DFT results

We ran DFT (PBEsol) on titanium diffusion along the Σ5 (310)[001] symmetric tilt grain boundary in fcc aluminum (remark: the same calculation in r2SCAN missed its lab check) and found that its migration barrier of the pair of substitutional Ti and a vacancy on Al sites (along [001]) is 1.07 eV, its migration barrier of the Ti interstitial or interstitialcy (along [001]) is 1.02 eV and its migration barrier of the Ti interstitial or interstitialcy (along [1-30]) is 1.45 eV.